Formula  Symmetry  System  Theory  Remark  Result
Bi2RuAlO6  #123  -  SevenNet-l3i5 (machine-learned potential)  -  wavenumber of the lowest-lying optical phonon at the Brillouin zone centre (negative if imaginary) -164.2 1/cm
Sr2MnB2O6  #14  -  PBE+U  -  unit-cell parameter a 6.171 Å; length of lattice vector b 8.716 Å; cell length c 6.389 Å; conventional unit-cell parameter β 118.9 °
Pt2Mo-type VNi2  Immm  +0.75% biaxial strain in the (010) plane  DFT-PBE  -  electronic DOS in a window of about ±0.2 eV centered on the Fermi energy 0.859 states/eV per atom; Fermi-surface average of vF 3.429 10⁵ m/s
Al3InN4  #8  +1.5% uniaxial deformation along [010], cell otherwise fixed  HSE06@PBE  -  computed lowest direct band-gap energy E_dir 3.485 eV
In2YAlN4  #40  -  DFT (LDA)  -  atomic volume 14.3 A^3/atom
Ge7Si  Amm2  -  DFT-PBE  -  atomic volume 23.5 A^3/atom
NbZrO4  P4/mmm  +3.6% uniaxial strain along [110]  DFT-PBEsol  -  electronic DOS in a window of about ±0.2 eV centered on the Fermi energy 0.694 states/eV per atom; E_strained − E_unstrained 17.24 meV atom⁻¹; axial stress under uniaxial loading (tensile positive) 15.03 GPa
LaIr3  #166  at p = 8 GPa  vdW-DF-cx  -  electronic DOS in a window of about ±0.4 eV centered on the Fermi energy 0.887 states/eV per atom
dihafnium sulfide (Hf2S)  #194  (0001) in-plane biaxial strain of -2.4%  SCAN  -  computed band gap 0.00 eV
L10 AgAu  #123  uniaxial strain ε = -1% along [100]  PET-OMat-S (machine-learned potential)  -  E_strained − E_unstrained 0.348 meV atom⁻¹; axial stress under uniaxial loading (tensile positive) -0.690 GPa
Pt2CuZn  #225  -  WC  -  Fermi-surface average of vF 9.734 10⁵ m/s
Ga2AlAs3  I-4m2  +2% uniaxial strain along [110]  TPSS  -  E_strained − E_unstrained 2.154 meV atom⁻¹; axial stress under uniaxial loading (tensile positive) 1.565 GPa
Mo2Se3Te  P3m1  +1% uniaxial strain along [11-20], other dimensions held  vdW-DF-C09  doubtful  electron effective mass 0.57 m_e
CdCuO2  #123  -  AM05  without LO-TO splitting  highest-frequency Γ mode without LO–TO splitting 596 1/cm
Na3CaLaSe4  #215  -  DFT-PBEsol  -  electron effective mass 0.47 m_e
Al2NP  R3m  -  MACE-MPA-0+D3(BJ) (machine-learned potential)  -  B0 115 GPa
IrPdSi2  #11  -  rVV10  -  electronic DOS in a window of about ±0.2 eV centered on the Fermi energy 0.237 states/eV per atom
ZrTiNbN3  #156  -  DFT-PBEsol  -  electronic DOS in a window of about ±0.2 eV centered on the Fermi energy 0.397 states/eV per atom
SnSc2Se4  -  sheet  r²SCAN+rVV10  -  computed band gap 0.50 eV
wurtzite SiGe  -  -  SCAN  -  atomic volume 21.3 A^3/atom
NaFe5Ta4O18  #8  -  PBE+U  -  unit-cell parameter a 5.043 Å; length of lattice vector b 23.03 Å; cell length c 5.413 Å; conventional unit-cell parameter β 90.40 °
HfZrSiO6  #156  -  DFT-PBE  -  atomic volume 10.1 A^3/atom
V6SnSb  Pm-3  -  PET-OMat-S (machine-learned potential)  without LO-TO splitting  highest-frequency Γ mode without LO–TO splitting 256 1/cm
Mg2CdCl6  C2/m  -  PET-OMAD-S+D3(BJ) (machine-learned potential)  without LO-TO splitting  highest-frequency Γ mode without LO–TO splitting 352 1/cm